Computed values

Within EV93, the Mn-Pd-In compound MnPd6In (#65) is found to have a near-Fermi-level density of states (DOS, window half-width ≈ 0.4 eV) of 0.739 states/eV per atom, a DOS spin polarization near EF of 2.87 % and a highest spin moment of any atom of 3.995 μ_B.

Within PBEsol, Nb3GeO6 (#182) (biaxially strained by +1.6% in the (0001) plane) is found to have a near-Fermi-level density of states (DOS, window half-width ≈ 0.4 eV) of 0.439 states/eV per atom, an E_strained − E_unstrained of 8.767 meV atom⁻¹ and an average in-plane normal stress (+ tensile, − compressive) of 6.785 GPa.

the V-Cr compound V11Cr (#65) was studied in r²SCAN, where its near-Fermi-level density of states (DOS, window half-width ≈ 0.4 eV) equals 1.477 states/eV per atom.

the Ru-Al-Cu-Ni compound Ru6Al4CuNi (#156) was studied in r2SCAN+rVV10, where its near-Fermi-level density of states (DOS, window half-width ≈ 0.4 eV) equals 0.687 states/eV per atom.

Within LDA, the Cr-Cu compound CrCu3 (#139) is found to have a near-Fermi-level density of states (DOS, window half-width ≈ 0.4 eV) of 0.451 states/eV per atom, a G_VRH of 74.46 GPa, a Young's modulus (Voigt–Reuss–Hill average) of 195.2 GPa, a highest Γ-point phonon frequency of the simulation cell of 284.2 cm-1, a highest spin moment of any atom of 2.848 μ_B and a magnetocrystalline anisotropy energy (MAE, easy axis positive) of -0.011 meV atom⁻¹.

the Pt-Ag-Au compound Pt2Ag5Au5 (#47) (+2% strain along the [010] axis, no transverse cell relaxation) was studied in r²SCAN, where its near-Fermi-level density of states (DOS, window half-width ≈ 0.4 eV) equals 0.344 states/eV per atom, its E_strained − E_unstrained equals 3.381 meV atom⁻¹ and its uniaxial stress σ (positive in tension) equals 3.261 GPa.

Within vdW-DF-cx, the Co-Ni-Cu-Sn compound CoNi8CuSn2 (#156) is found to have a near-Fermi-level density of states (DOS, window half-width ≈ 0.4 eV) of 1.137 states/eV per atom, a DOS spin polarization near EF of -34.61 % and a highest spin moment of any atom of 1.812 μ_B.

indium gallium arsenide (In2GaAs3) (#12) (biaxially strained by +2% in the (001) plane) was studied in r²SCAN, where its near-Fermi-level density of states (DOS, window half-width ≈ 0.4 eV) equals 0.323 states/eV per atom, its E_strained − E_unstrained equals 7.922 meV atom⁻¹ and its average in-plane normal stress (+ tensile, − compressive) equals 2.684 GPa.

Cd5SnS2Se4 (#12) was studied in r²SCAN, where its near-Fermi-level density of states (DOS, window half-width ≈ 0.4 eV) equals 0.067 states/eV per atom.

Ni4PdIrGe4Si2 (#107) (biaxially strained by +0.8% in the (100) plane) was studied in HSE06, where its near-Fermi-level density of states (DOS, window half-width ≈ 0.4 eV) equals 0.337 states/eV per atom, its E_strained − E_unstrained equals 1.367 meV atom⁻¹ and its average in-plane normal stress (+ tensile, − compressive) equals 1.914 GPa.

Within r2SCAN+D3(BJ), vanadium iridium germanide (VIrGe) (#111) is found to have a near-Fermi-level density of states (DOS, window half-width ≈ 0.4 eV) of 0.283 states/eV per atom.

the V-Co-Ga compound VCo4Ga3 (#63) (pressurized to 2.5 GPa) was studied in optPBE-vdW, where its near-Fermi-level density of states (DOS, window half-width ≈ 0.4 eV) equals 0.743 states/eV per atom, its DOS spin polarization near EF equals 29.21 % and its highest spin moment of any atom equals 0.523 μ_B.

Within r2SCAN-L, W4BC (#13) is found to have a near-Fermi-level density of states (DOS, window half-width ≈ 0.4 eV) of 0.443 states/eV per atom.

Mo2AsN (#25) was studied in OFR2, where its near-Fermi-level density of states (DOS, window half-width ≈ 0.4 eV) equals 0.615 states/eV per atom.

Ni6Pt5PdRu2Mn2 (#42) was studied in r²SCAN, where its near-Fermi-level density of states (DOS, window half-width ≈ 0.4 eV) equals 0.677 states/eV per atom, its DOS spin polarization near EF equals -20.77 % and its highest spin moment of any atom equals 4.008 μ_B.

the W-Co-Pt compound WCo2Pt (#119) (FM) was studied in OFR2, where its near-Fermi-level density of states (DOS, window half-width ≈ 0.4 eV) equals 0.848 states/eV per atom, its DOS spin polarization near EF equals -31.83 % and its highest spin moment of any atom equals 1.205 μ_B.

Ni10Mg2As3P (#5) (biaxially strained by -1.5% in the (010) plane) was studied in HSEsol, where its near-Fermi-level density of states (DOS, window half-width ≈ 0.4 eV) equals 0.371 states/eV per atom, its E_strained − E_unstrained equals 3.638 meV atom⁻¹ and its average in-plane normal stress (+ tensile, − compressive) equals -3.023 GPa.

Within r2SCAN+D3(BJ), TaMo4Se10 (P1) (at 4.5 GPa) is found to have a near-Fermi-level density of states (DOS, window half-width ≈ 0.4 eV) of 0.295 states/eV per atom.

Si5S6 (C2/m) was studied in r²SCAN, where its near-Fermi-level density of states (DOS, window half-width ≈ 0.4 eV) equals 0.279 states/eV per atom.

Pd2AlSn (P21/c) (-2.4% uniaxial strain along [001], other dimensions held) was studied in HSE06 (remark: doubtful), where its near-Fermi-level density of states (DOS, window half-width ≈ 0.4 eV) equals 0.212 states/eV per atom and its E_strained − E_unstrained equals 6.204 meV atom⁻¹.

Within AM05, copper zinc germanium sulfide (#40) (biaxially strained by -1.5% in the (100) plane) is found to have a near-Fermi-level density of states (DOS, window half-width ≈ 0.4 eV) of 0.327 states/eV per atom.

Ni8AuPdSn2 (P3m1) was studied in WC, where its near-Fermi-level density of states (DOS, window half-width ≈ 0.4 eV) equals 1.222 states/eV per atom.

Ir2BC (#187) was studied in HSEsol (remark: doubtful: the average over energy may be far from the value at the Fermi level itself, and can even change the other way), where its near-Fermi-level density of states (DOS, window half-width ≈ 0.4 eV) equals 0.306 states/eV per atom.

Within HSE06, cobalt platinum nickel silicide (CoPtNi2Si4) (#107) (I4mm ordering, 20% unlike pairs) is found to have a near-Fermi-level density of states (DOS, window half-width ≈ 0.4 eV) of 0.206 states/eV per atom.